| compound | space group | case | theory | remark | result | experiment |
|---|---|---|---|---|---|---|
| the reaction CHC* → C2* + H* on N-terminated ε-TaN(10-11) | - | - | harmonic transition-state theory on RPBE//rev-vdW-DF2 | - | log10 of the forward rate constant in s⁻¹ (200 °C) 3.8; log10 of the forward rate constant in s⁻¹ (300 °C) 5.5; log10 of the forward rate constant in s⁻¹ (400 °C) 6.7; log10 of the backward rate constant in s⁻¹ (300 °C, per site at unit coverages) 1.8 | - |
| neopentane adsorbed on bare Cu(111) | - | not dissociated, surface concentration 1.14E14 cm-2 | r2SCAN+rVV10 | - | net Bader charge on the adsorbate -0.02 e; work function change on adsorption -0.52 eV | - |
| reaction 1/2 [RhCl(PF3)2]2(g) + 1/4 CH3OH(g) → Rh(s) + 2 PF3(g) + 1/4 CO(g) + HCl(g) | - | - | rev-vdW-DF2 | this method missed its lab check, putting depositions too far uphill | electronic reaction energy 1.45 eV; reaction free energy with each gas at 1 bar (200 °C) -0.64 eV; reaction free energy with each gas at 1 bar (300 °C) -1.02 eV; reaction free energy with each gas at 1 bar (400 °C) -1.39 eV | - |
| polar Pca2₁ phase of HfO2 with 6.25 cat.% Al and compensating vacancies on 1.56% of O sites | - | (111) film with εxx = εyy = -1% in the film plane, one Hf30Al2O63 SQS supercell, all polar units switched together via the tetragonal phase | DFT (LDA) | the same calculation in r2SCAN+rVV10 missed its lab check; the tetragonal structure is distorted; real films switch at far lower fields | intrinsic coercive field from the path's steepest slope (forward) 7.6 MV/cm; intrinsic coercive field from the path's steepest slope (backward) 6.5 MV/cm | - |
| aqueous oxidation of the Si-Si bond of Si(OH)3-SiH2BH3⁻ (a cluster model of boron-doped silicon) by peracetic acid | - | one-step oxidation pathway at c_etchant = 1 M, model with 3 additional explicit H₂O | ωB97M-V/SMD//B3LYP-D4 | this method missed its lab check | electronic energy of the reactant complex relative to the separated reactants -51.7 kJ/mol; electronic energy of the transition state relative to the separated reactants (2 Si-O bonds form, Si-Si breaks, O-O breaks and 2 H transfers) 32.9 kJ/mol; electronic energy of the product complex relative to the separated reactants -612.2 kJ/mol | - |
| α-cristobalite SiO2(101) with 4.9 single silanols per nm² | - | surface O atom (bonded to H and Si, and to Hf of the adsorbate; level with the adsorbate-free surface's top heavy atom) beside the adsorbed product of the step O-Hf(NEtMe)3* + iPrOH → O-Hf(NEtMe)2(OiPr)* + HNEtMe (earlier: Hf(NEtMe)4 binds at O-H and loses NEtMe as HNEtMe), coverage 0.61 per nm² | HSE06 ΔSCF on r2SCAN+rVV10 geometries | its lab check passed, but had no case like this; the product may have lower forms | core-level O 1s binding energy (from the vacuum level of the adsorbate-free surface, calibrated to one measured line) 538.80 eV; core-level O 1s binding-energy shift (relative to the substrate's own line) 0.85 eV | - |
| gaseous SeO2F2 | - | name: difluorodioxoselenium | ωB97X-D3(BJ) | - | zero-point energy 0.329 eV; lowest harmonic wavenumber 279 cm-1; highest harmonic wavenumber 1126 cm-1 | - |
| gaseous PCl2 | - | name: phosphorus dichloride | CCSD(T)//ωB97X-D3(BJ) | not checked against measurements | vertical ionization energy 8.75 eV; adiabatic ionization energy 8.59 eV; vertical electron affinity 1.38 eV; adiabatic electron affinity 1.63 eV; anion vertical detachment energy 1.81 eV | - |
| Cl substituting for Ni at the coincidence interface of Pnma NiSi(010) with Ta-terminated WC-type TaN(0001) | - | areal solute density 1/1.42 nm⁻², commensurate 5:19 surface cells, θ = 7.4°, ε(TaN) = 3.5%, -3% | DFT-r2SCAN | not checked against measurements; an idealized interface, with no sites tried inside the TaN; the host has moments that may be an artifact; the conductor would break within itself first | free-surface segregation energy from a substitutional site in bulk NiSi (negative if bound) (solute on the NiSi fracture surface) -7.13 eV | - |
| HfBe5 | P6/mmm | - | DFT-r2SCAN | - | lattice constant a 4.519 Å; lattice constant c 3.435 Å | a = 4.534, c = 3.471 Å (CaZn5 type, X-ray diffraction) |
| amorphous multicomponent oxide with In, Ga and Zn cations in a mole ratio of 1:2:1 | - | O atom (bonded to 1 In, 1 Ga and 1 Zn; 3.39 Å from the defect) at an O vacancy (charge 0; the missing O was bonded to 2 Ga and 1 Zn; nearest metals Ga at 1.5 Å, Ga at 1.6 Å, Zn at 2.1 Å, Zn at 3.4 Å and Ga at 3.5 Å) | DFT-r2SCAN | not checked against measurements; a learned potential made the glass; with the core hole its sign may differ | initial-state O 1s binding-energy shift (relative to its element's mean in the defect-free film) -0.31 eV; initial-state O 1s binding-energy shift (relative to the same atom without the defect) -0.10 eV | - |
| amorphous form of InGaZnO4 | - | O atom (bonded to 1 In, 2 Ga and 1 Zn; 3.98 Å from the defect) at interstitial H (charge -1; as a hydroxyl; nearest metals Ga at 2.4 Å, In at 2.6 Å, Ga at 2.7 Å, Zn at 2.8 Å and In at 3.3 Å) | DFT-r2SCAN | such values missed their lab check; a learned potential made the glass; it may ionize in a larger cell; metals trap two of the electrons, and in HSE06 such forms are almost never as stable as charge +1 | quadrupole coupling C_Q of ¹⁷O -4.37 MHz; field-gradient asymmetry η 0.86 | - |
| NiBi3 intermetallic | No. 62 | r²SCAN geometry, b < a < c setting | DFT-PBEsol | without dispersion, so weakly bound layers or chains may lie too far apart | product ρλ of resistivity and mean free path (constant mean free path, along a) 36.8 ×10⁻¹⁶ Ω m²; product ρλ of resistivity and mean free path (constant mean free path, along b) 13.3 ×10⁻¹⁶ Ω m²; product ρλ of resistivity and mean free path (constant mean free path, along c) 32.0 ×10⁻¹⁶ Ω m²; product ρλ of resistivity and mean free path (constant mean free path, from the conductivity's mean over directions) 22.4 ×10⁻¹⁶ Ω m² | - |
| sinoite (disilicon dinitride oxide) | - | Ir atom occupying a Si lattice site (IrSi) | DD-RSH-CAM | spin-orbit coupling matters here, and is left out; less sure for a partly filled d or f shell; the host's gap may be too wide | transition level above valence band (+1/0) 2.65 eV; transition level below conduction band (+1/0) 5.46 eV; transition level above valence band (0/-1) 4.16 eV; transition level below conduction band (0/-1) 3.95 eV; transition level above valence band (-1/-2) 5.63 eV; transition level below conduction band (-1/-2) 2.47 eV | - |
| diamond (carbon) | - | substitutional F (FC), neutral charge state, 1 unpaired electron, defect concentration 1 × 10²⁰ cm⁻³ | HSE06 (partly with r2SCAN force constants) + T-matrix and Boltzmann transport | the same calculation in r2SCAN missed its lab check; leaves out scattering by the defect's spin or reorientation; from a small supercell, whose images affect the defect strongly | lattice thermal conductivity at 300 K (free paths limited by boundaries to 20 nm) 62.8 W/(m K); lattice thermal conductivity at 300 K (free paths limited by boundaries to 100 nm) 163 W/(m K); lattice thermal conductivity at 300 K (free paths limited by boundaries to 1000 nm) 319 W/(m K) | - |
| SiBr2Cl on Si-terminated tetragonal WSi2(112) | - | - | r2SCAN+rVV10//rev-vdW-DF2 | the same calculation in rev-vdW-DF2 missed its lab check | formation energy (against HCl(g), SiH4(g), HBr(g) and H2(g)) -3.76 eV | - |